First-principles data

With r2SCAN+rVV10, we obtain for the band of the O-C stretch of CH3 bonded to O (the 3rd highest in wavenumber of 3 such; one mode per cell) at the reacting site before the step O-Hf(OMe)3* → O-HfH(OMe)2* + H2C=O (earlier: Hf(OMe)4 monomer binds at O-H and loses OMe as MeOH) on alpha-cristobalite SiO2 (101) surface carrying 4.9 × 10¹⁴ single silanols/cm² (1.6 nm² supercell) (remark: not checked against measurements) an I_IR per cell (E ⊥ surface) of 0.6 km/mol.